First-principles data

TaN in P-6m2, Al migration by the vacancy mechanism, on Ta's site, paired with a vacancy of Ta | RPBE on r2SCAN geometries (remark: not checked against measurements; a structure wasn't relaxed in its final electronic state; activation energies built on it missed their lab check) | E$_m$ in the (001) plane 3.20 eV | upper bound on the 3D migration barrier 4.01 eV | peak energy of the highest impurity–vacancy exchange step, measured from the most strongly bound impurity–vacancy pair 1.12 eV
Sn-doped, O-deficient polar orthorhombic Pca2_1 HfO$_2$ with Sn on 3.12% of cation sites and uncompensated vacancies on 3.12% of O sites, cell and ions relaxed to zero stress, single Hf$_{31}$SnO$_{62}$ SQS cell | DFT (LDA) (remark: not checked against measurements) | a lattice parameter 5.187 Å | unit-cell parameter b 4.970 Å | c lattice parameter 5.005 Å
ligand-exchange pathway from ZrF$_4$ + AlH$_3$ to ZrHF$_3$ + AlH$_2$F in the gas phase | ωB97X-D3(BJ) | change in entropy from reactants to products at 298 K and 1 bar 23.9 J/(mol K) | reaction zero-point energy change ΔE$_{ZPE}$ 2.2 kJ mol⁻¹
La–Lu pair (neutral atoms, isolated), lowest electronic state found, head-on collision, vs. center-of-mass energy | scalar-relativistic LDA (remark: not checked against measurements) | turning-point distance for a collision energy of 1000 eV 0.743 Å | turning-point distance for a collision energy of 3000 eV 0.551 Å
amorphous HfO$_2$ surface at a coverage of 6.7 OH per nm², N atom (in C11H24HfN3; bonded to 2 C and Hf; one of 2 alike) of reacted HfCp(NMe2)3 (split into C9H17HfN2 (on O) and C2H7N (with H from the slab, with no bond to the surface)), adsorption density 0.84 nm⁻² | HSE06 ΔSCF on r2SCAN+rVV10 geometries (remark: its lab check passed, but had no case like this; one small patch, and a learned potential made the glass; other products may be lower) | N 1s BE (vs. E$_{vac}$ of the adsorbate-free surface, one-point calibration to experiment) 401.39 eV
a-Al$_2$O$_3$ with a surface OH coverage of 7.2 per nm², reaction O-[C4H12NSi]* + MoOCl4 → O-MoCl4(O[C4H12NSi])* at a full inhibitor layer of bis(dimethylamino)dimethylsilane (bound by SiMe2(NMe2)2 + H* → SiC4H12N* + C2H7N; 1.8 per nm²), 1.11 nm² supercell, gas pressure 10 Pa | transition-state theory on optB88-vdW//r2SCAN+rVV10 (remark: not checked against measurements; from a constrained structure, not a true saddle; one patch of a glass that a learned potential made; the slab has a lower form; with estimated vibrations) | log10 of the surface reaction rate constant relative to the adsorbed state, k in s⁻¹, T = 400 °C 1.7
amorphous Al2O3 on β-Ga2O3(-201), O atom (bonded to 3 Al at 1.78 to 1.93 Å; 2.3 Å from the defect's centre; 4.6 Å into the amorphous Al2O3 from the interface) at an O vacancy (charge 0; 5.4 Å into the amorphous Al2O3 from the interface) in a stack | HSE06 ΔSCF (remark: atoms' shifts narrowly missed their lab check; one small model of the interface; the glass has partly ordered; includes this model's interface dipole) | core-level O 1s binding-energy shift (relative to the mean line inside the β-Ga2O3 without the defect) -0.57 eV
4H-SiC in P63mc, Fe on C's site, 4H polytype, quasi-cubic (k) C site, charge +2, 2 unpaired electrons, Fe relaxed off the site, no free-carrier scattering, 1e20 defects/cm³ | r2SCAN + T-matrix and Boltzmann transport (remark: this method missed its lab check on dopants that give free carriers; the defect's scattering is probably a little low; leaves out scattering by the defect's spin or reorientation) | average phonon-defect scattering rate at 2 THz due to force-constant changes only 0.26 ns⁻¹ | average phonon-defect scattering rate at 3 THz due to force-constant changes only 1.5 ns⁻¹ | average phonon-defect scattering rate at 4 THz due to force-constant changes only 5.9 ns⁻¹ | average phonon-defect scattering rate at 6 THz due to force-constant changes only 130 ns⁻¹ | average phonon-defect scattering rate at 8 THz due to force-constant changes only 180 ns⁻¹ | average phonon-defect scattering rate at 12 THz due to force-constant changes only 130 ns⁻¹
hexagonal Al$_3$Ir in P6$_3$/mmc | r2SCAN with spin–orbit coupling + Boltzmann transport (remark: the same calculation in r2SCAN missed its lab check; the lattice has imaginary phonons at 295 K in one or more functionals) | ρ$_{ph}$ along the a axis at 295 K 28.7 μΩ cm | ρ$_c$(295 K), phonon-limited 34.3 μΩ cm | average electrical resistivity over crystal directions at 295 K, phonon scattering only 30.3 μΩ cm
vitreous SiO$_2$, one Xe atom, bottleneck of one cell, ring = 9 Si + 9 O, d(bottleneck center–nearest atom) = 2.59 Å in the unperturbed host, guest–host d$_{min}$ = 2.93 Å for Xe···O | r2SCAN on r2SCAN+rVV10 geometries (remark: not checked against measurements; a learned potential made the glass) | permeation energy barrier ΔE$_{perm}$ (top of the easiest pathway through the glass, with the free gas as zero) 1.06 eV | diffusion barrier (highest point on the lowest-barrier path through the glass, relative to the lowest-energy site) 1.16 eV
the reaction AlClF* → AlCl* + F* on Al-terminated RuAl(100) | r2SCAN+rVV10//rev-vdW-DF2 (remark: the same calculation in rev-vdW-DF2 missed its lab check) | activation barrier relative to the adsorbed reactant 0.85 eV
interstitial H in amorphous In-Ga-Zn oxide (In:Ga:Zn = 4:1:1) | DD-PBE0 + transition-state theory with r2SCAN prefactors (remark: a learned potential made the glass; the activation energy is too high, to judge by measurements) | standard deviation over samples of the activation energy of the defect's diffusivity at charge +1, 100 to 400 °C 0.21 eV